PBE predicts that FeRh2Pd [P4mm] has a density of states within about 0.2 eV of the Fermi level of 1.412 states/eV per atom, a mean Fermi velocity of 2.736 10⁵ m/s, a spin polarisation near the Fermi level of -6.36 %, a largest spin moment on one atom of 2.968 μB, a Drude plasma energy (mean over directions) of 5.338 eV and a Drude plasma energy (in the basal plane) of 5.944 eV.
PBE predicts that V2O5 [I4/mmm] (at 4 GPa) has a density of states within about 0.2 eV of the Fermi level of 0.296 states/eV per atom.
r²SCAN predicts that SiC [P63/mmc] has a density of states within about 0.2 eV of the Fermi level of 0.074 states/eV per atom.
r²SCAN predicts that TaNbCN [P4/mmm] (+1.2% biaxial strain in the (100) plane) has a density of states within about 0.2 eV of the Fermi level of 0.389 states/eV per atom, a mean Fermi velocity of 8.626 10⁵ m/s, an energy relative to the unstrained cell of 5.743 meV/atom and a mean in-plane stress, positive in tension of 7.157 GPa.
r²SCAN predicts that TaZrC [P3m1] has a density of states within about 0.2 eV of the Fermi level of 0.927 states/eV per atom and a mean Fermi velocity of 3.004 10⁵ m/s.
LDA predicts that Ti2IrPtSi4 [Pm] has a density of states within about 0.2 eV of the Fermi level of 0.434 states/eV per atom.
r2SCAN+D3(BJ)-ATM predicts that VNCl [Cmmm] (at 6 GPa) has a density of states within about 0.2 eV of the Fermi level of 0.200 states/eV per atom, a spin polarisation near the Fermi level of 50.48 % and a largest spin moment on one atom of 0.931 μB.
PBE gives Pt3SSe5 [R3] (+1.5% isotropic strain within the (0001) plane) (remark: doubtful) a density of states within about 0.2 eV of the Fermi level of 0.197 states/eV per atom.
r²SCAN predicts that Nb6CoCu [Pm-3] has a density of states within about 0.2 eV of the Fermi level of 0.857 states/eV per atom.
PBEsol predicts that VW2Ge3Si3 [Cm] (-1.5% isotropic strain within the (001) plane) has a density of states within about 0.2 eV of the Fermi level of 0.321 states/eV per atom, an energy relative to the unstrained cell of 9.518 meV/atom and a mean in-plane stress, positive in tension of -7.541 GPa.
MS2 gives W2MoGe3Si3 [I4mm] a density of states within about 0.2 eV of the Fermi level of 0.148 states/eV per atom.
WC gives SrAg2ZrSn2 [R3m] (-0.8% biaxial strain in the (0001) plane) a density of states within about 0.2 eV of the Fermi level of 0.199 states/eV per atom.